HSE06 run on V_O with added N near the a-SiO₂/a-InGaZnO₄ interface, d_int = 0.3 Å (in a-SiO₂, from interface #1) (remark: one site in one model; the passivant doesn't stay bonded at the defect; a nearby site is lower; a lower state of another sort isn't counted; includes a wider rearrangement of the stack; an unsure charge correction; its depth differs with its charge; this method missed its lab check) finished: (+4/+3) charge transition level above the a-InGaZnO₄ VBM = 0.98 eV